Simulation summary

AlCuPt₂W₂ (P2₁/m), -2% isotropic strain within the (001) plane / r2SCAN meta-GGA / longest distance from W to its first shell of neighbours 2.975 Å / strain normal to the (001) plane 2.178 %